compound & symmetry & case & method & remark & result & experiment \\
\hline
MoAl$_2$ intermetallic & Cmmm & (010) facet, 6.1 Å thick layer & DFT (PBE) & - & ⟨d$_{NN}$⟩ 2.665 angstrom; z$_{max}$ − z$_{min}$ of the slab's atomic positions 4.418 angstrom; minimum interatomic distance 2.560 angstrom & - \\
1T-hafnium disulfide & P$\bar{3}$m1 & - & vdW-DF-cx & - & formation energy -1.79 eV/atom & - \\
rock-salt ScN & Fm-3m & (001) surface, 9.0 Å film & PET-OMat-S (machine-learned potential) & - & E$_{surf}$ 1.16 J m⁻² & - \\
scandium tantalate (ScTaO$_4$) & Cmc2$_1$ & - & DFT (PBEsol) & - & Γ-point frequency of the computational cell's topmost phonon branch 960.2 cm-1 & - \\
GST124 (GeSb$_2$Te$_4$) & R3m & two-dimensional crystal, 1-layer & r2SCAN meta-GGA & doubtful & E$_{vac}$ − E$_{CBM}$ 4.13 eV & - \\
SSeSn$_2$ & Pmn2$_1$ & neutral Se monovacancy, 32-atom simulation cell & r²SCAN+rVV10 & - & calculated widest DOS gap near the Fermi level E$_F$ 0.625 eV; calculated E$_{LUMO}$ − E$_{HOMO}$ 0.625 eV & - \\
BaPb$_3$ intermetallic & R$\bar{3}$m & (0001) facet, 14.3 Å thick layer & r2SCAN meta-GGA & - & average DOS within approximately ±0.2 eV of the Fermi level 0.416 states/eV per atom & - \\
Be$_4$CdS$_3$Se$_2$ & R3m & - & r2SCAN meta-GGA & - & cell parameter a 3.644 angstrom; c-axis lattice parameter 45.64 angstrom; D$_{calc}$ 3.821 g/cm3; ⟨d$_{NN}$⟩ 2.164 angstrom; minimum interatomic distance 2.071 angstrom & - \\
CHfN$_2$Nb$_2$(10$\bar{1}$0) surface & P$\bar{3}$m1 & 5.5 Å thick layer & DFT (PBEsol) & - & average DOS within approximately ±0.2 eV of the Fermi level 0.481 states/eV per atom & - \\
GeO$_4$Ti & Cmmm & - & HSEsol & - & calculated electronic band gap 2.75 eV & - \\
GeIn$_2$Te$_4$ & - & neutral Ge monovacancy in a sheet, 28-atom simulation cell & DFT-LDA & - & average DOS within approximately ±0.4 eV of the Fermi level 0.588 states/eV per atom & - \\
fergusonite yttrium niobate & - & neutral Y monovacancy, 24-atom supercell, referenced to the pure elements & DFT (PBEsol) & - & defect formation enthalpy ΔH$_f$ 14.90 eV & - \\
cobalt nickel silicide (Co$_2$NiSi$_6$) & I4/mmm & (100) facet, 7.5 Å thick layer & DFT-LDA & doubtful: it includes the strain energy of another functional's geometry & E$_{surf}$ 2.02 J m⁻² & - \\
Cd5SeTe4 & R3m & (11-20) surface, 4.5 Å film & PET-OMat-S+D3(BJ) (machine-learned potential) & - & E$_{surf}$ 0.32 J m⁻² & - \\
KNaNbO$_6$Ta & Pmm2 & - & vdW-DF2 & - & electron band mass 0.42 m₀ & - \\
GeSi$_5$Sn$_2$ & Cm & As dopant on a Si site (site 8 of 10), on 1 of 30 sublattice sites & r2SCAN meta-GGA & doubtful & substitutional energy 0.23 eV & - \\
Mg$_4$SeTe$_3$ & P$\bar{4}$3m & - & r²SCAN+D3(BJ) & doubtful: it includes the strain energy of another functional's geometry & formation energy -1.12 eV/atom & - \\
Al3AsSb2 & P3m1 & Se substituting for Sb (site 3 of 4), 1 in 12 & HSE06 hybrid DFT & doubtful & total spin magnetic moment of the cell 0.497 μB; largest single-site spin moment (m$_{max}$) 0.020 μB & - \\
TiRh intermetallic & R$\bar{3}$m & (11$\bar{2}$0) facet, 10.2 Å thick layer & DFT (PBE) & - & average DOS within approximately ±0.2 eV of the Fermi level 1.061 states/eV per atom & - \\
CSiSnTa & Pmm2 & neutral Si-on-C antisite defect, 32-atom supercell, referenced to the pure elements & DFT (PBE) & - & defect formation enthalpy ΔH$_f$ -3.95 eV & - \\
C$_2$GeSi$_3$ & Pmm2 & neutral C monovacancy (site 2 of 3), 24-atom supercell, referenced to the pure elements & revPBE & doubtful: it includes the strain energy of another functional's geometry & defect formation enthalpy ΔH$_f$ 2.21 eV & - \\
SeTeW & P$\bar{6}$m2 & In dopant on a W site (next to 6 Se), on 1 of 8 sublattice sites & rev-vdW-DF2 & - & cell parameter a 3.506 angstrom; c-axis lattice parameter 13.38 angstrom; average nearest-neighbor distance at the 6-coordinate dopant site 2.729 angstrom; ΔV/V (per-atom volumes) 3.572 % & - \\
tantalum pentoxide (Ta$_2$O$_5$) & Cmmm & (010) facet, 6.5 Å thick layer & HSE03 & - & E$_{vac}$ − E$_{CBM}$ 3.33 eV & Ta2O5 (phase not stated): electron affinity = 3.3 eV \\
tetragonal tungsten disilicide & I4/mmm & - & r2SCAN meta-GGA & - & average DOS within approximately ±0.4 eV of the Fermi level 0.099 states/eV per atom & - \\